Ca8Mg2Pd (#12) / r2SCAN / intraband plasma frequency: 3.10 eV / rms Fermi velocity ⟨v_F²⟩^(1/2): 3.57 ×10⁵ m/s / λ × ρ_0: 20.0 ×10⁻¹⁶ Ω m² / smallest intraband plasma frequency: 3.03 eV / maximum plasma frequency: 3.15 eV / ρλ product along the best axis: 18.8 ×10⁻¹⁶ Ω m²
CaPd2Bi3 (#26) / r²SCAN+rVV10 / N(E_F): 0.37 per eV per atom
ZrTi (#62) / r2SCAN / cell volume per atom: 20 Å³/atom
CsLiSbCl6 (P312) / r²SCAN+rVV10 shifted to the HSE06 gap / refractive index extrapolated to infinite wavelength: 1.82 / high-frequency dielectric constant ε_∞: 3.30 / optical constant n at 589 nm: 1.87 / birefringence Δn at long wavelengths: 0.020 / optical anisotropy Δn (589 nm): 0.061 / lowest photon energy with direct absorption coefficient α_dir ≥ 1 μm⁻¹: 1.01 eV
EuNiAmSbO6 (#216) / r²SCAN+U / formation energy per atom: -2.3 eV/atom
C6H11N3 (#15) / HSE06 / calculated E_g: 5.4 eV
Au6ZnIn (#69) / r2SCAN / interband ε_2 averaged over 800–2500 nm: 28
Y6Zn5Ge (#65) / r2SCAN / lightness (L*): 78 / CIELAB a*: 1 / CIE 1976 b* coordinate: 1 / C* value in CIELAB color space: 1
CsNaH2 (#129) / r2SCAN / electron density-of-states effective mass: 1.3 m₀ / conduction band effective density of states N_c at 300 K: 3.6e+19 cm⁻³ / gap to the next-higher conduction band: 0.00 eV / effective mass (holes): 1.5 m₀ / valence-band density-of-states effective mass: 2.7 m₀ / valence-band effective DOS at 300 K: 1.1e+20 cm⁻³
Zr4O5N2 (#1) / r2SCAN / shear modulus of elasticity: 114 GPa / Young's modulus of elasticity: 292 GPa / Poisson's ratio σ: 0.28 / density: 5.97 g cm⁻³ / bulk modulus under hydrostatic loading: 225 GPa / universal elastic anisotropy index: 0.31
Na3SiO3(OH)·H2O (#14) / r2SCAN / B/G ratio: 1.98 / speed of longitudinal sound waves: 6.09 km/s / shear sound velocity: 3.35 km/s / Debye velocity: 3.73 km/s / Debye temperature: 509 K / amorphous limit of the lattice thermal conductivity: 1.5 W m⁻¹ K⁻¹
Au4In3Sn3 (#156) / r2SCAN / intraband plasma frequency: 5.47 eV / rms Fermi velocity ⟨v_F²⟩^(1/2): 8.96 ×10⁵ m/s / λ × ρ_0: 15.7 ×10⁻¹⁶ Ω m² / smallest intraband plasma frequency: 4.30 eV / maximum plasma frequency: 5.98 eV / ρλ product along the best axis: 13.1 ×10⁻¹⁶ Ω m²